Computed values

Cs2SnI6 in Fm-3m, (111) surface, 7.0 Å film
functional: PBE+D3
remark: doubtful: it includes the strain energy of another functional's geometry
surface energy: 0.15 J/m2

NiCu in P4/nmm, (110) face, 5.3-Å-thick slab
functional: GGA-PBEsol
surface energy: 2.27 J/m2

cubic SrF2, (111) face, 13.2-Å-thick slab
functional: GGA-PBEsol
surface energy: 0.38 J/m2
expt.: surface energy = 0.43 J/m² (single crystal, (111) face, cleavage)

wolframite NiWO4, (001) face, 7.3-Å-thick slab
functional: GGA-PBEsol
remark: not the ground state
surface energy: 1.39 J/m2

Tl2WCl6 in Fm-3m, (110) surface, 10.7 Å film
functional: PET-OMat-S (machine-learned potential)
surface energy: 0.05 J/m2

Mn in P4132, (001) face, 7.4-Å-thick slab
functional: GGA-PBE
remark: doubtful: it includes the strain energy of another functional's geometry
surface energy: 3.20 J/m2

CoPd2Ni3 in Amm2, (010) face, 3.7-Å-thick slab
functional: r²SCAN
remark: doubtful: it includes the strain energy of another functional's geometry
surface energy: 2.01 J/m2

In2AlN3 in Imm2, (010) face, 15.2-Å-thick slab
functional: PET-OMat-S (machine-learned potential)
surface energy: 1.48 J/m2

Ag2NiSn in P4/nmm, (100) face, 4.2-Å-thick slab
functional: GGA-PBEsol
surface energy: 1.09 J/m2

MgCd2SeTe2 in Cm, (010) face, 9.0-Å-thick slab
functional: r²SCAN
surface energy: 0.32 J/m2

NbW4 in Fmmm, (010) face, 9.0-Å-thick slab
functional: GGA-PBEsol
surface energy: 3.36 J/m2

CuAlNCl in P3m1, (11-20) face, 9.7-Å-thick slab
functional: GGA-PBE
surface energy: 0.73 J/m2